Task: estimate the r2SCAN result for BaZnPb2 (I4/mmm) (+0.5% uniaxial strain along [110]).
Answer: strain averaged over the two transverse directions -0.154 %